First-principles data

According to DD-PBE0, the interstitial O2 molecule in InGaZnO4 (amorphous, low density, 5.24 g/cm³) (site bordering a void, geometry at charge 0: spin-triplet O2, both O atoms without metal bonds) (remark: a learned potential made the glass; not checked against measurements, and a related check on crystals missed; one site in one model) has an effective correlation energy U of -0.05 eV. According to transition-state theory on HSE06-D3(BJ)//r2SCAN+rVV10, bis(cyclopentadienyl)dimethylhafnium adsorbed on a full inhibitor layer of butylphosphonic acid (bound by BuPO3H2 + OH* → PC4H10O3* + H2O; 3.4 per nm²), less one molecule per cell, on amorphous SiO2 with 4.1 OH per 100 Å² of surface (1.45 nm² of surface per supercell) (remark: not checked against measurements; one patch of a glass that a learned potential made; the slab has a lower form; with estimated vibrations) has an activation energy for molecular desorption from the Arrhenius equation at 250 °C of 0.79 eV, a log10(k_des/s⁻¹) for molecular desorption at 150 °C of 8.3, a log10(k_des/s⁻¹) for molecular desorption at 250 °C of 10.1 and a log10(k_des/s⁻¹) for molecular desorption at 350 °C of 11.3.